Calculated properties

At the MS-PBEl level, AlCr3Mn2Se8 (space group R-3m) (remark: doubtful: it includes the strain energy of another functional's geometry) shows a ΔE_f of -0.74 eV per atom.

At the r2SCAN+SOC level, a (110) slab of Au2Y3Zn (space group P4/mmm) (12.6 Å thick layer) shows an electronic DOS in a window of about ±0.2 eV centered on the Fermi energy of 0.701 states/eV per atom.

At the HSE06 hybrid DFT level, Ga2S2Se3 (space group Cm) (remark: doubtful: the cell and its end members may not have kept one structure) shows a Ga2Se5–Ga2S5 mixing energy (I4/m endmembers as reference) of -40.48 meV atom⁻¹.

According to DFT (PBEsol), the (101) surface of Hf5Ru4Zn (space group P4/mmm) (12.6 Å film) has a workfunction of 3.93 eV.

According to rVV10, a sheet of LiCN4H2O (space group P-1) (1 layer) has an ionisation energy of 5.89 eV.

According to r2SCAN meta-GGA, Mn substituting for Ge in Hf3Ge2 (space group P4/mbm) (1 in 12) has a ΔE_sub of 2.08 eV.

At the MACE-MPA-0 (machine-learned potential) level, Sr3Al2Sn4 (space group C2/m) shows a K_0 of 37 GPa.

At the SevenNet-l3i5 (machine-learned potential) level, CoIrRu2 (space group P-6m2) shows a volume of 13.6 Å^3/atom.

According to DFT (PBEsol), the (100) surface of Ag8Sb (space group I4/mmm) (13.0 Å film) has an electronic DOS in a window of about ±0.2 eV centered on the Fermi energy of 0.353 states/eV per atom.

According to DFT (PBEsol), Pt2RhTi3 (space group P4/mmm) has a K_0 of 214 GPa.

According to DFT (PBEsol), a (10-10) slab of O8SiSrV2 (space group P-3) (9.2 Å thick layer) has a calculated energy band gap of 2.73 eV.

According to AM05, Co3Mn4Rh (space group I4/mmm) (remark: doubtful: it includes the strain energy of another functional's geometry) has a ΔE_f of 0.06 eV per atom.